Computed values

Formula, Case, Theory, Remark, Result
CH2CHO(ads) → CH2CO(ads) + H(ads) on the Ru(0001) surface, -, r²SCAN+rVV10//rev-vdW-DF2, not checked against measurements, reaction energy (each species adsorbed separately) -0.32 eV
surface decomposition of CH3NH2* to CH2NH2* + H* on the Si termination of Mo3Si(110), -, rev-vdW-DF2, this method missed its lab check, activation barrier from the adsorbed reactant 1.44 eV; energy of the transition state relative to the gas-phase reactant 0.15 eV
gaseous WCl2Br3, name: tribromodichlorotungsten, ωB97M-V without VV10//ωB97X-D3(BJ), not checked against measurements, mean static electronic polarizability 21.7 Å³
C2H5* → CH3CH* + H* on the Mo/N-terminated β-Mo2N(001) surface, -, optB88-vdW//rev-vdW-DF2, not checked against measurements, reaction energy (each species adsorbed separately) 0.04 eV
amorphous 1:1:4 indium-gallium-zinc oxide, "O atom (bonded to 1 Ga and 2 Zn; 2.79 Å from the defect) at interstitial H (charge -1; as H on metal; nearest metals In at 1.8 Å, Ga at 2.4 Å, Zn at 2.6 Å, Zn at 2.7 Å and Ga at 3.3 Å)", r2SCAN, such values missed their lab check; a learned potential made the glass; usually not the lowest form at this charge, quadrupole coupling C_Q of ¹⁷O 4.65 MHz; field-gradient asymmetry η 0.34
bulk GaAs (F-43m) in which 1.56% of the gallium sites are occupied by zinc (impurity density 3.4×10²⁰ cm⁻³), "regularly spaced neutral dopants, constrained to the pristine r2SCAN cell, no SO coupling", r2SCAN, not checked against measurements, Fermi level below the valence band edge (undoped host with as many holes in jellium) 0.143 eV
amorphous 2:1:3 indium-gallium-zinc oxide, "O atom (neighbours Zn at 2.01 Å (which has 4 O), In at 2.18 Å (4 O), In at 2.22 Å (5 O), In at 2.25 Å (6 O); 3.3 Å from the defect) at an O vacancy (charge +1; the missing O was bonded to 2 In and 2 Zn; nearest metals Zn at 2.0 Å, In at 2.1 Å, In at 2.4 Å, Zn at 2.8 Å and In at 3.4 Å)", HSE06 on r²SCAN geometries, a learned potential made the glass; it may ionize in a larger cell; this form is never the stable one in HSE06, net s spin on the atom (in its PAW sphere) 0.014 electrons; net p spin on the atom (in its PAW sphere) 0.052 electrons
amorphous As2Se3 network, "reaction As-Se + H2O → As-OH + H-Se of one molecule with one As-Se bond, at one 2.4 Å bond picked as typical, with the attacked As bonded to 3 Se, and the leaving Se to 1 Se and 1 As at an angle of 97° to the bond", rev-vdW-DF2 on r²SCAN+rVV10 geometries, "barely checked against measurements; a learned potential made the glass; probably about 0.2 eV too low, to judge by coupled cluster on molecules", transition-state energy (relative to the free gas and the empty glass) 1.24 eV; activation barrier (from the molecule's lowest state beside the bond) 1.72 eV
amorphous 4:1:1 indium-gallium-zinc oxide, "O atom (bonded to 3 In and 1 Zn; 3.37 Å from the defect) at an O vacancy holding one H (charge +1; as H on metal; the missing O was bonded to 3 In and 1 Zn; nearest metals In at 2.0 Å, In at 2.2 Å, Zn at 2.3 Å, In at 2.4 Å and Zn at 3.2 Å)", r2SCAN, "not checked against measurements; a learned potential made the glass; without the cell's charged background, about 0.2 eV higher per unit of positive charge; with the core hole its sign may differ", initial-state O 1s binding-energy shift (relative to its element's mean in the defect-free film) 0.02 eV; initial-state O 1s binding-energy shift (relative to the same atom without the defect) 0.16 eV
amorphous 2:1:1 indium-gallium-zinc oxide, "Zn atom (bonded to 4 O at 1.90 to 2.00 Å), no defects, quench #1", r2SCAN, such values missed their lab check; a learned potential made the glass, quadrupole coupling C_Q of ⁶⁷Zn 13.7 MHz; field-gradient asymmetry η 0.64
HCOOH* + F* -> HCOO* + HF* on Mo (321), -, rev-vdW-DF2, not checked against measurements, reaction energy (each species adsorbed separately) 0.73 eV
the reaction Co(iPr-dad)* → Co(CH3CH(CH3)NCHCNCH(CH3)CH3)* + H* on Si-terminated CoSi2(111), "iPr-dad: 1,4-diisopropyl-1,4-diazabutadiene", optB88-vdW//rev-vdW-DF2, this method puts whole depositions too far uphill, reaction energy (each species adsorbed separately) -0.11 eV